Simulation summary

| Formula | Space group | System | Functional | Remark | Result |
|---|---|---|---|---|---|
| AlH(CH3) adsorbed on Al-terminated θ-CuAl2(001) precovered with 2.2 acac per nm² | - | 1.83 nm² cell, acac: acetylacetonate | r2SCAN+rVV10//rev-vdW-DF2 | the same calculation in rev-vdW-DF2 missed its lab check on clean surfaces; the surface itself rearranges; the layer has a lower arrangement that the search missed | formation energy (against Al(s) and CH4(g)) -0.39 eV |
| amorphous indium gallium oxide (3:1 In:Ga) with one O replaced by N | - | where the host O had bonds of 1.95 Å to Ga and 2.14, 2.26 and 2.45 Å to In, Fermi level at the bottom of the conduction band, with respect to 1/2 N2 and 1/2 O2 | DD-PBE0 | a learned potential made the glass; not checked against measurements, and a related check on crystals missed; one site in one model | formation energy (charge +1) 5.88 eV; formation energy (charge -1) 3.94 eV |
| substitutional N at the O site in low-density amorphous InGaZnO4 (ρ = 5.53 g/cm³) | - | where the host O had bonds of 1.88 Å to Ga and 1.96, 2.03 and 2.12 Å to Zn, Fermi level at the bottom of the conduction band, with respect to 1/2 N2 and 1/2 O2 | DD-PBE0 | a learned potential made the glass; not checked against measurements, and a related check on crystals missed; one site in one model; includes a lasting rearrangement of the glass | formation energy (charge +1) 5.46 eV |
| CH3CC on Ru(10-11) | - | - | optB88-vdW//rev-vdW-DF2 | the same calculation in rev-vdW-DF2 missed its lab check | formation energy (against CH4(g) and H2(g)) 1.91 eV |
| adsorbed Hf(HN(CH3)2)(NH2) on the mixed Hf–N-terminated (100) facet of HfN | - | - | r2SCAN+rVV10//rev-vdW-DF2 | the same calculation in rev-vdW-DF2 missed its lab check; the program warned about an electronic state | formation energy (against Hf(s), CH4(g), NH3(g) and H2(g)) 0.68 eV |
| CH3C(CH)OH adsorption on Ru/Si-terminated CsCl-type RuSi(110) | - | - | rev-vdW-DF2 | this method missed its lab check | formation energy (against CH4(g), H2O(g) and H2(g)) 3.01 eV |
| SiI2OH adsorbed on the Si-terminated (10-11) surface of hexagonal MoSi2 | - | - | rev-vdW-DF2 | this method missed its lab check | formation energy (against H2O(g), SiH4(g), HI(g) and H2(g)) -3.62 eV |
| a-Ga-Zn-O (Ga:Zn = 5:1) containing an Cl_i defect | - | at a site where it rests at charge -1 as a chloride ion, with Cl bonded to Zn at 2.26 Å, Ga at 2.49 Å, Zn at 2.76 Å, Fermi level at the conduction band minimum, against ½Cl2 | HSE06 | a learned potential made the glass; not checked against measurements; one site in one model | formation energy (charge -1) -1.11 eV |
| BI on Mo(321) | - | - | r2SCAN+rVV10//rev-vdW-DF2 | the same calculation in rev-vdW-DF2 missed its lab check; some starts fell apart, so it may be short-lived | formation energy (against BH3(g), HI(g) and H2(g)) -2.67 eV |
| C_i near the SiO2/4H-SiC interface on the polar c-plane faces | - | 4.5 Å into the amorphous SiO2 from interface 2, the C face, (000-1), of 4H-SiC against SiO2, bonded to 1 O + 1 Si at charge +2, bonded to 1 O + 2 Si at charge -2, Fermi level at the VBM of 4H-SiC, against graphite | r2SCAN | one site in one model; includes a wider rearrangement of the stack; not checked against measurements | formation energy (charge +1) 4.15 eV; formation energy (charge 0) 4.35 eV |
| Ti(cyclo[CCHCHCHCH])(CH3)2Cp adsorbed on N/Ti-terminated TiN(100) | - | - | optB88-vdW//rev-vdW-DF2 | the same calculation in rev-vdW-DF2 missed its lab check | formation energy (against Ti(s), CH4(g) and H2(g)) 10.29 eV |
| CCNH2 on Co(0001) | - | - | rev-vdW-DF2 | this method missed its lab check | formation energy (against CH4(g), NH3(g) and H2(g)) 2.73 eV |
| an interstitial N2 molecule in amorphous In-Ga-Zn oxide (In:Ga:Zn = 1:1:4) | - | at a site beside a void where it rests at charge 0 as an N2 molecule, with N bonded to Zn at 2.44 Å, and N bonded to no metal, Fermi level at the conduction band minimum, against N2 gas | HSE06 (relaxed in HSE06) | a learned potential made the glass; not checked against measurements; without dispersion; one site in one model | formation energy (charge 0) 1.20 eV |
| CHC(C)OH adsorbed on Cu(111) | - | - | r2SCAN+rVV10//rev-vdW-DF2 | the same calculation in rev-vdW-DF2 missed its lab check | formation energy (against CH4(g), H2O(g) and H2(g)) 6.22 eV |
| F-precovered Ir(111) (11.6 F per nm²) with adsorbed SiH3SiH2 | - | supercell area of 1.03 nm² | optB88-vdW//rev-vdW-DF2 | the same calculation in rev-vdW-DF2 missed its lab check on clean surfaces; a bond is so stretched that an adsorbate may be little more than its pieces | formation energy (against SiH4(g) and H2(g)) -3.16 eV |
| adsorbed Ta(CH3)3(NH3)Cl2 species on the N-terminated (10-11) facet of ε-phase TaN | - | - | r2SCAN+rVV10//rev-vdW-DF2 | the same calculation in rev-vdW-DF2 missed its lab check; some starts fell apart, so it may be short-lived | formation energy (against Ta(s), CH4(g), HCl(g), NH3(g) and H2(g)) -3.75 eV |
| substitutional F at the O site in a-InGaZnO with In:Ga:Zn = 1:2:1 | - | O site, original bond lengths Zn–O 1.99 Å, In–O 2.16 and 2.23 Å, Ga–O 2.18 Å, EF at the CBM, referenced to ½F2 and ½O2 | r2SCAN | a learned potential made the glass; not checked against measurements; one site in one model; includes a lasting rearrangement of the glass | formation energy (charge -1) 0.19 eV |
| SiH3 adsorbed on the silicon-terminated (021) face of the C49 polymorph of TiSi2 (a axis shortest, b axis longest) | - | - | r2SCAN+rVV10//rev-vdW-DF2 | the same calculation in rev-vdW-DF2 missed its lab check | formation energy (against SiH4(g) and H2(g)) -1.04 eV |
| an interstitial O2 molecule in amorphous In-Ga-Zn oxide (In:Ga:Zn = 4:2:3) | - | at a site beside a void where it rests at charge 0 as a triplet O2 molecule, with O bonded to no metal, and O bonded to no metal, Fermi level at the conduction band minimum, against O2 gas | DD-PBE0 | a learned potential made the glass; not checked against measurements, and a related check on crystals missed; without dispersion; one site in one model | formation energy (charge 0) 0.91 eV; formation energy (charge -1) -0.51 eV; formation energy (charge -2) -1.35 eV |
| O-vacancy defect near the Hf0.5Zr0.5O2(100) (orthorhombic)/SiO2 (amorphous) interface | - | 3.0 Å into the amorphous SiO2 from interface 1, at a site bonded to 2 Si, Fermi level at the VBM of orthorhombic Hf0.5Zr0.5O2, against O2 molecules | HSE06 | one site in one model; not checked against measurements | formation energy (charge +2) 0.73 eV; formation energy (charge +1) 3.56 eV; formation energy (charge 0) 5.44 eV |
| MoNBr3* on the Mo/N-terminated β-Mo2N(001) surface | - | - | RPBE//rev-vdW-DF2 | the same calculation in rev-vdW-DF2 missed its lab check | formation energy (against Mo(s), HBr(g), NH3(g) and H2(g)) -3.66 eV |
| surface-bound CH2C on aluminum-terminated Al3Ta(110) | - | - | r2SCAN+rVV10//rev-vdW-DF2 | the same calculation in rev-vdW-DF2 missed its lab check | formation energy (against CH4(g) and H2(g)) 2.84 eV |
| O interstitial in 2:1:2 (In:Ga:Zn) amorphous In-Ga-Zn oxide | - | at a site where it rests at charge 0 as a peroxide ion, with O bonded to Ga at 1.93 Å, In at 2.32 Å, In at 2.50 Å, and O bonded to Ga at 1.99 Å, Zn at 2.05 Å, Fermi level at the conduction band minimum, against ½O2 | r2SCAN | a learned potential made the glass; not checked against measurements, and a related check on crystals missed; one site in one model | formation energy (charge 0) 0.80 eV |
| atomic Co adsorbed on Si-terminated CoSi2(111) precovered with 16.1 Si per nm² | - | supercell area of 1.12 nm² | r2SCAN+rVV10//rev-vdW-DF2 | the same calculation in rev-vdW-DF2 missed its lab check on clean surfaces | formation energy (against Co(s)) 0.69 eV; change in adsorption energy from the clean surface (positive if weaker) 0.98 eV |
| Al3Sc | Pm-3m | neutral Al vacancy, rich limits set by the pure elements or spontaneous vacancies, ignoring other compounds | optB86b-vdW on r2SCAN geometries | not checked against measurements | formation energy (Al-rich) 1.45 eV; formation energy (Sc-rich) 0.81 eV |
| near-interface oxygen vacancy in a-Al2O3/a-In3GaZn2O8 | - | d = 4.2 Å from interface 1 into a-Al2O3, local coordination 3 × Al, EF = EV (a-In3GaZn2O8), μ ref. O2 molecule | HSE06 | one site in one model; not converged with the cell's size; a lower structure may be missing; not checked against measurements | formation energy (charge +2) -0.99 eV |
| Al(Me-amd)(C2H5) adsorbed on Al/Rh-terminated RhAl(110) | - | Me-amd: N,N'-dimethylacetamidinate | rev-vdW-DF2 | this method missed its lab check | formation energy (against Al(s), CH4(g), NH3(g) and H2(g)) 2.77 eV |
| an O vacancy near the interface of SiO2 on Si3N4 | - | 1.5 Å into the amorphous SiO2 from interface 1, at a site bonded to 2 Si, Fermi level at the VBM of amorphous Si3N4, against O2 molecules | HSE06 | one site in one model; includes a wider rearrangement of the stack; not checked against measurements | formation energy (charge 0) 4.88 eV |
| atomic O adsorbed on Ni/Si-terminated NiSi(010) (axes b < a < c) | - | - | r2SCAN+rVV10//rev-vdW-DF2 | the same calculation in rev-vdW-DF2 missed its lab check | formation energy (against H2O(g) and H2(g)) -1.33 eV |
| O interstitial in 2:3:1 (In:Ga:Zn) amorphous In-Ga-Zn oxide | - | at a site where it rests at charge 0 as a peroxide ion, with O bonded to In at 2.13 Å, In at 2.19 Å, and O bonded to Ga at 2.00 Å, Zn at 2.01 Å, Fermi level at the conduction band minimum, against ½O2 | HSE06 | a learned potential made the glass; not checked against measurements, and a related check on crystals missed; one site in one model | formation energy (charge 0) 1.00 eV; formation energy (charge -2) -0.68 eV |
| substitutional gallium (Ga_Al) near the interface in an amorphous Al2O3-on-InGaZnO4 stack, both layers amorphous | - | 1.8 Å into the amorphous Al2O3 from interface 1, at a site bonded to 4 O, Fermi level at the VBM of amorphous InGaZnO4, against α-Ga and fcc Al | HSE06 | one site in one model; a hybrid's energy for a metal is a doubtful reference; not checked against measurements | formation energy (charge 0) 2.80 eV |
| AlH2Cp adsorbed on Al-terminated γ-TiAl(110) | - | - | optB88-vdW//rev-vdW-DF2 | the same calculation in rev-vdW-DF2 missed its lab check; a bond is so stretched that an adsorbate may be little more than its pieces; some starts fell apart, so it may be short-lived | formation energy (against AlH2Cp(g)) -2.19 eV; formation energy (against Al(s), CH4(g) and H2(g)) 4.22 eV |